First-principles data

When Cs2AgCl7 (I4/mmm) (+2.4% uniaxial strain along [001], other dimensions held) is calculated with r²SCAN, the calculated band gap Eg is 1.13 eV.
We ran GGA-PBEsol on Cu2InAlSeS3 (P1) and found that its K0 is 79 GPa.
We ran HSE on monoclinic ordered Cd0.25Zn0.75S0.75Te0.25 (Cm) and found that its average volume per atom is 23.4 Å³/atom.
We ran GGA-PBEsol on rhombohedral ordered Sn0.5Ge0.5 (R-3m) (at a pressure of 1 GPa) and found that its calculated band gap Eg is 0.00 eV.